First-principles data

| crystal | space group | method | remark | result |
|---|---|---|---|---|
| Ga4BSbAs4 | Imm2 | PET-OMAD-S (machine-learned potential) | without LO-TO splitting | top optical phonon 533 cm-1 |
| Cs2PdTeO6 | P-3m1 | PET-OMAD-S (machine-learned potential) | - | volume 19.2 Å³/atom |
| Zn4Sn2S3Se3 | Cm | DFT-PBEsol | - | lowest optical phonon at the zone centre (negative if imaginary) 29.13 cm⁻¹ |
| chalcopyrite ZnSnP2 | I-42d | B3LYP | - | onset of strong absorption (10 per μm) 2.769 eV; reflectance at 589 nm 30.98 %; refractive index at 589 nm 3.503; extinction coefficient at 589 nm 0.156; refractive index at 193 nm 2.004; extinction coefficient at 193 nm 2.874 |